{"compound": "CoPtNi", "space_group": "P3m1, no. 156", "system": "Al replacing Pt, 1 in 9", "method": "r2SCAN meta-GGA", "D(E) averaged from about 0.4 eV below to about 0.4 eV above E_F [states/eV per atom]": 0.999, "spin polarization ratio near the Fermi energy [%]": -67.51, "M_tot per cell [μB]": 26.38, "maximum local spin moment [μB]": 2.118}
{"compound": "Mo2CuAl5", "space_group": "P4/mmm, no. 123", "system": "Hg replacing Al (next to 6 Al, 2 Cu and 4 Mo), 20% Hg", "method": "GGA-PBE", "remark": "doubtful", "D(E) averaged from about 0.4 eV below to about 0.4 eV above E_F [states/eV per atom]": 0.440}
{"compound": "ordered Hf0.25Zr0.5Ti0.25N", "space_group": "Pmm2, no. 25", "system": "Bi replacing Zr (site 2 of 2), 12.5% Bi", "method": "rSCAN", "D(E) averaged from about 0.4 eV below to about 0.4 eV above E_F [states/eV per atom]": 0.339}
{"compound": "Mo2Pt3Au3", "space_group": "P4mm, no. 99", "system": "Zn replacing Au (next to 4 Au, 4 Mo and 4 Pt), 8.33% Zn", "method": "DFT-LDA", "D(E) averaged from about 0.4 eV below to about 0.4 eV above E_F [states/eV per atom]": 1.494}
{"compound": "SnGe", "space_group": "F-43m", "method": "DFT-LDA", "D(E) averaged from about 0.4 eV below to about 0.4 eV above E_F [states/eV per atom]": 0.042, "arithmetic mean of the Voigt and Reuss shear moduli [GPa]": 36.84, "aggregate Young's modulus Y (VRH) [GPa]": 90.54, "C11 [GPa]": 91.53, "C12 [GPa]": 37.71, "C44 [GPa]": 45.46}
{"compound": "TiHfCN", "space_group": "R3m, no. 160", "system": "neutral C vacancy, 28-atom cell", "method": "MS2", "D(E) averaged from about 0.4 eV below to about 0.4 eV above E_F [states/eV per atom]": 0.301}
{"compound": "fcc Cu", "system": "substitutional Nb impurity, 1 in 27", "method": "r2SCAN meta-GGA", "D(E) averaged from about 0.4 eV below to about 0.4 eV above E_F [states/eV per atom]": 0.424}
{"compound": "ordered Zr0.5Ti0.5Si", "space_group": "Pmc2_1, no. 26", "method": "rSCAN", "D(E) averaged from about 0.4 eV below to about 0.4 eV above E_F [states/eV per atom]": 0.346}